Simulation summary

compound, space group, theory, remark, result
SrHOBr, "P6_3mc, hexagonal", r2SCAN, -, formation energy -2.26 eV/atom
CsAlS2, "C2/c, monoclinic", SCAN, -, volume 30.8 Å³/atom
RbLiAgF6, "P-31c, trigonal", LDA, doubtful: it includes the strain energy of another functional's geometry, formation energy -1.99 eV/atom
HfMo5, "Cmmm, orthorhombic", HSE06, -, formation energy -0.03 eV/atom